Compound; Space group; Case; Method; Remark; Result
GaP; F-43m; Ni_Ga at the P core of the 90° Shockley partial dislocation, Burgers vector 1/6⟨112⟩, line along ⟨110⟩, glide plane (111), core structure: glide set, with the double-period reconstruction, one defect per 15.4 Å of line; DFT (r2SCAN); "this method missed its lab check in Si; includes the potential of a charged line, which depends on the cell"; "defect–dislocation interaction energy at EF = Eg/2 above the VBM, attraction counted as positive, charge -2 at the core and -1 in bulk 1.23 eV; dislocation binding energy of the defect with charge -1, positive if attractive 1.01 eV; dislocation binding energy of the defect with charge -2, positive if attractive 1.61 eV"
GaN; P63mc; Li on Ga's site at the threading edge (a-type) dislocation, Burgers vector 1/3⟨11-20⟩, line along [0001], glide plane (1-100), core structure: 5/7 ring, one defect per 10.4 Å of line; DFT (r2SCAN); this method missed its lab check in Si; "defect–dislocation binding energy (>0 attractive), Fermi level 51% up the band gap, core charge 0, bulk charge -2 2.54 eV; dislocation binding energy of the defect with charge 0, positive if attractive 3.99 eV; dislocation binding energy of the defect with charge -2, positive if attractive 0.97 eV"
SiC; F-43m; substitutional P on the C site at the C-core 90° Shockley partial, Burgers vector 1/6⟨112⟩, line along ⟨110⟩, glide plane (111), core structure: glide set, with the double-period reconstruction, one defect per 12.3 Å of line; HSE06 on r2SCAN geometries; the same calculation in r2SCAN missed its lab check in Si; "defect–dislocation interaction energy, attraction counted as positive, Fermi energy 0.55 eV above the valence band edge 1.79 eV; defect–dislocation interaction energy, attraction counted as positive, Fermi energy 2.23 eV above the valence band edge 1.79 eV"
GaSb; F-43m; interstitial Zn at the core of the 90° Shockley partial dislocation with Sb core atoms, Burgers vector 1/6⟨112⟩, line along ⟨110⟩, glide plane (111), core structure: glide set, with the double-period reconstruction, one defect per 17.3 Å of line; DFT (r2SCAN); "this method missed its lab check in Si; the core shifts or is rebuilt, so it depends on the defects' spacing"; dislocation binding energy of the defect with charge 0, positive if attractive 0.76 eV
Si; Fd-3m; Ge on an interstitial site at the 90° Lomer dislocation, Burgers vector 1/2⟨110⟩, line along ⟨110⟩, glide plane (001), core structure: 5/7 ring, one defect per 15.4 Å of line; dielectric-dependent r2SCAN hybrid on r2SCAN geometries; "the same calculation in r2SCAN missed its lab check; the crystal between the cell's cores is strongly sheared"; defect–dislocation interaction energy at EF = Eg/2 above the VBM, attraction counted as positive, charge 0 at the core and +2 in bulk 2.50 eV
Ta; Im-3m; P substituting for Ta at a ⟨100⟩ edge dislocation, ⟨100⟩(011) slip system, dislocation line along ⟨011⟩, one defect every 9.3 Å along the dislocation; DFT-PBEsol; the same calculation in r2SCAN missed its lab check; defect–dislocation binding energy, positive for attraction 2.98 eV
Ge; Fd-3m; Ge-site Se impurity at the 30-degree Shockley partial dislocation, Burgers vector 1/6⟨112⟩, line along ⟨110⟩, glide plane (111), core structure: glide set, with its core atoms paired along the line, one defect per 16.1 Å of line; DFT (r2SCAN); this method missed its lab check in Si; "defect–dislocation interaction energy, attraction counted as positive, Fermi energy 0.09 eV above the valence band edge 0.82 eV; defect–dislocation interaction energy, attraction counted as positive, Fermi energy 0.23 eV above the valence band edge 0.97 eV"
BAs; F-43m; interstitial Be at the core of the 30° Shockley partial dislocation with B core atoms, Burgers vector 1/6⟨112⟩, line along ⟨110⟩, glide plane (111), core structure: glide set, with its core atoms paired along the line, one defect per 13.5 Å of line; dielectric-dependent r2SCAN hybrid on r2SCAN geometries; the same calculation in r2SCAN missed its lab check in Si; defect–dislocation interaction energy at EF = Eg/2 above the VBM, attraction counted as positive, charge 0 at the core and +2 in bulk 2.82 eV
C; Fd-3m; C on an interstitial site at the 90° Lomer dislocation, Burgers vector 1/2⟨110⟩, line along ⟨110⟩, glide plane (001), core structure: 5/7 ring, one defect per 10.1 Å of line; HSE06 on r2SCAN geometries; "the same calculation in r2SCAN missed its lab check in Si; the crystal between the cell's cores is strongly sheared"; "defect–dislocation interaction energy, attraction counted as positive, Fermi energy 0.03 eV above the valence band edge 5.71 eV; defect–dislocation interaction energy, attraction counted as positive, Fermi energy 4.49 eV above the valence band edge 8.03 eV"
GaAs; F-43m; Sn_Ga at the perfect screw dislocation, Burgers vector 1/2⟨110⟩, line along ⟨110⟩, core structure: glide set, reconstructed with a double period, one defect per 16.0 Å of line; HSE06 on r2SCAN geometries; the same calculation in r2SCAN missed its lab check in Si; "defect–dislocation interaction energy, attraction counted as positive, Fermi energy 0.17 eV above the valence band edge 0.48 eV; defect–dislocation interaction energy, attraction counted as positive, Fermi energy 1.16 eV above the valence band edge 1.01 eV"
ZnS; F-43m; substitutional Li on the Zn site at the Zn-core 30° Shockley partial, Burgers vector 1/6⟨112⟩, line along ⟨110⟩, glide plane (111), core structure: glide set, unreconstructed, one defect per 15.2 Å of line; DFT (r2SCAN); "this method missed its lab check in Si; includes the potential of a charged line, which depends on the cell"; "defect–dislocation interaction energy, attraction counted as positive, Fermi energy 0.99 eV above the valence band edge 0.87 eV; defect–dislocation interaction energy, attraction counted as positive, Fermi energy 1.88 eV above the valence band edge 0.87 eV"
InP; F-43m; substitutional Fe on the In site at the In-core 90° Shockley partial, Burgers vector 1/6⟨112⟩, line along ⟨110⟩, glide plane (111), core structure: glide set, with the double-period reconstruction, one defect per 16.7 Å of line; HSE06 on r2SCAN geometries; "the same calculation in r2SCAN missed its lab check in Si; includes the potential of a charged line, which depends on the cell"; "defect–dislocation interaction energy, attraction counted as positive, Fermi energy 0.82 eV above the valence band edge 0.71 eV; defect–dislocation interaction energy, attraction counted as positive, Fermi energy 1.35 eV above the valence band edge -0.12 eV"
CdTe; F-43m; substitutional Na on the Cd site at the Cd-core 30° Shockley partial, Burgers vector 1/6⟨112⟩, line along ⟨110⟩, glide plane (111), core structure: glide set, unreconstructed, one defect per 18.5 Å of line; HSE06 on r2SCAN geometries; "the same calculation in r2SCAN missed its lab check in Si; includes the potential of a charged line, which depends on the cell"; "defect–dislocation interaction energy, attraction counted as positive, Fermi energy 0.38 eV above the valence band edge 0.65 eV; defect–dislocation interaction energy, attraction counted as positive, Fermi energy 1.46 eV above the valence band edge 0.65 eV"